DFT results

Q: What does r2SCAN+rVV10 on rev-vdW-DF2 geometries give for an ordered monolayer of the thiol C12H23F3S (R-SH → RS* + H*, R = 12,12,12-trifluorododecyl, H* on a surface anion) on bare rutile TiO2(110) (remark: not checked against measurements; sensitive to the slab's thickness; a small difference, which magnifies errors)?
A: The energy change per molecule added on taking the packing density from 2.61 to 3.49 per nm² (negative if energy is released) is -1.5 eV.

Task: estimate the BEEF-vdW on rev-vdW-DF2 geometries result for an ordered monolayer of the phosphonic acid C6H7O3P (R-PO(OH)2 → RPO3* + H2, R = phenyl) on bare Al(111) (remark: not checked against measurements; a thicker slab binds a little more weakly; a small difference, which magnifies errors).
Answer: energy change per molecule added on taking the packing density from 3.63 to 4.15 per nm² (negative if energy is released) -2.8 eV

Task: estimate the BEEF-vdW on rev-vdW-DF2 geometries result for an ordered monolayer of the phosphonic acid C6H7O3P (R-PO(OH)2 → RPO3* + H2, R = phenyl) on bare Au(111) (remark: not checked against measurements; without the herringbone reconstruction; a small difference, which magnifies errors).
Answer: energy change per molecule added on taking the packing density from 3.43 to 3.92 per nm² (negative if energy is released) 2.0 eV and energy change per molecule added on taking the packing density from 3.92 to 4.58 per nm² (negative if energy is released) 1.8 eV

Task: estimate the rev-vdW-DF2 result for an ordered monolayer of the silanetriol C7H10O3Si (O-H* + R-Si(OH)3 → O-Si(OH)2R* + H2O, R = benzyl) on 4H-polytype SiC(0001) with every topmost Si atom bearing one OH (remark: not checked against measurements; on the hexagonally stacked one of this polytype's two terraces; the silanes aren't cross-linked; a small difference, which magnifies errors).
Answer: energy change per molecule added on taking the packing density from 3.49 to 4.07 per nm² (negative if energy is released) 0.2 eV and energy change per molecule added on taking the packing density from 4.07 to 4.88 per nm² (negative if energy is released) 3.3 eV

Task: estimate the optB88-vdW on rev-vdW-DF2 geometries result for an ordered monolayer of the alcohol C18H38O (R-OH → RO* + H*, R = octadecyl, H* on a surface anion) on bare wurtzite ZnO(10-10) (remark: not checked against measurements; a small difference, which magnifies errors; at one density or more, protons moved, so the layer isn't quite the equation's product).
Answer: energy change per molecule added on taking the packing density from 2.98 to 3.98 per nm² (negative if energy is released) -3.7 eV and energy change per molecule added on taking the packing density from 3.98 to 4.47 per nm² (negative if energy is released) -3.8 eV

Task: estimate the optB88-vdW on rev-vdW-DF2 geometries result for an ordered monolayer of the amine C10H6F17N (R-NH2 → RNH2*, R = 1H,1H,2H,2H-perfluorodecyl) on bare rutile GeO2(110) (remark: not checked against measurements; sensitive to the slab's thickness; a small difference, which magnifies errors).
Answer: energy change per molecule added on taking the packing density from 2.24 to 2.80 per nm² (negative if energy is released) -3.0 eV and energy change per molecule added on taking the packing density from 2.80 to 3.74 per nm² (negative if energy is released) -1.7 eV

Q: What does optB88-vdW on rev-vdW-DF2 geometries give for an ordered monolayer of the phosphonic acid C6H6F9O3P (R-PO(OH)2 → RPO3H* + ½ H2, R = 1H,1H,2H,2H-perfluorohexyl) on clean Rh(111) (remark: not checked against measurements; a small difference, which magnifies errors)?
A: The energy change per molecule added on taking the packing density from 2.30 to 2.68 per nm² (negative if energy is released) is -3.2 eV and the energy change per molecule added on taking the packing density from 2.68 to 3.22 per nm² (negative if energy is released) is -2.7 eV.

Task: estimate the BEEF-vdW on rev-vdW-DF2 geometries result for an ordered monolayer of the carboxylic acid C12H22O2 (R-COOH → RCOO* + ½ H2, R = undec-10-enyl) on bare (110) surface of RuAl (remark: not checked against measurements; r2SCAN+rVV10's magnetism here may be an artefact; a small difference, which magnifies errors).
Answer: energy change per molecule added on taking the packing density from 3.19 to 3.99 per nm² (negative if energy is released) -2.5 eV and energy change per molecule added on taking the packing density from 3.99 to 5.32 per nm² (negative if energy is released) -1.2 eV

Task: estimate the rev-vdW-DF2 result for an ordered monolayer of the carboxylic acid C7H6O2 (R-COOH → RCOO* + ½ H2, R = phenyl) on clean Ta(110) (remark: not checked against measurements; a small difference, which magnifies errors; at one density or more, a carboxylate has bent over, and binds through its carbon too).
Answer: energy change per molecule added on taking the packing density from 3.72 to 4.35 per nm² (negative if energy is released) -3.2 eV and energy change per molecule added on taking the packing density from 4.35 to 5.21 per nm² (negative if energy is released) -0.9 eV

Q: What does BEEF-vdW on rev-vdW-DF2 geometries give for an ordered monolayer of the phosphonic acid C18H39O3P (R-PO(OH)2 → RPO3* + H2, R = octadecyl) on bare Ru(0001) (remark: not checked against measurements; a small difference, which magnifies errors)?
A: The energy change per molecule added on taking the packing density from 3.17 to 3.97 per nm² (negative if energy is released) is -3.1 eV and the energy change per molecule added on taking the packing density from 3.97 to 4.54 per nm² (negative if energy is released) is -0.7 eV.

Q: What does BEEF-vdW on rev-vdW-DF2 geometries give for an ordered monolayer of the thiol C6H6S (R-SH → RS* + H*, R = phenyl, H* on a surface anion) on bare tetragonal SrTiO3(001), TiO2-ended (remark: not checked against measurements; a small difference, which magnifies errors)?
A: The energy change per molecule added on taking the packing density from 2.20 to 3.30 per nm² (negative if energy is released) is -0.2 eV.

Q: What does rev-vdW-DF2 give for an ordered monolayer of the carboxylic acid C9H18O2 (R-COOH → RCOO* + H*, R = octyl, H* on a surface anion) on bare rutile SnO2(110) (remark: not checked against measurements; sensitive to the slab's thickness; a small difference, which magnifies errors; at one density or more, not every molecule is bonded to the surface; at one density or more, protons moved, so the layer isn't quite the equation's product)?
A: The energy change per molecule added on taking the packing density from 3.11 to 4.66 per nm² (negative if energy is released) is -1.4 eV.